Compound, Symmetry, expt., Theory, Result
wurtzite gallium(III) phosphide, P63mc, GaP (F-43m): electronic permittivity 9.075 (single crystal), r2SCAN meta-GGA, phonon frequency ω of the mode with the highest Raman intensity 358 cm-1; area percentage of the strongest Raman peak 45; differential Raman cross section per unit volume of the strongest line 150 ×10⁻⁹ per cm per sr; total Raman scattering efficiency S 330 ×10⁻⁹ per cm per sr; average ion-clamped dielectric constant 9.19
delafossite CuTaN2, R-3m, -, HSE06+SOC, intrinsic electrical conductivity divided by the relaxation time at 900 K 0.0015 ×10¹⁸ per Ω m s